First-principles data

Task: estimate the r2SCAN+rVV10 result for a B atom (bonded to 3 F, and to O of the surface) of intact adsorbed BF3 on F-terminated amorphous HfO2 (6.7 F nm⁻²) (at a coverage of 0.84/nm²) (remark: one small patch, and a learned potential made the glass; the surface is metastable, as it has a lower form).
Answer: shortest B–F bond length 1.33 Å, max. B-F bond distance 1.48 Å, adsorbate–surface B–O bond length 1.46 Å and height above the topmost non-hydrogen atom of the adsorbate-free surface -1.3 Å